First-principles data

According to a relaxation time of 10 fs in r2SCAN with spin-orbit coupling, Ca2Pb (Fm-3m) (temperature: 300, doping: 20) has an n-type PF_max (300 K, τ = 10 fs) of 7.5 μW/(cm K²) and a p-type PF_max (300 K, τ = 10 fs) of 19.2 μW/(cm K²).
At the a relaxation time of 10 fs in r2SCAN with spin-orbit coupling level, chalcopyrite CuGaTe2 (I-42d) (temperature: 300, doping: 20) shows an n-type PF_max (300 K, τ = 10 fs) of 8.7 μW/(cm K²) and a p-type PF_max (300 K, τ = 10 fs) of 5.0 μW/(cm K²).
At the a relaxation time of 10 fs in r2SCAN with spin-orbit coupling level, La3Au3Sb4 (I-43d, cubic) (temperature: 300, doping: 20) shows an n-type PF_max (300 K, τ = 10 fs) of 12.4 μW/(cm K²) and a p-type PF_max (300 K, τ = 10 fs) of 11.3 μW/(cm K²).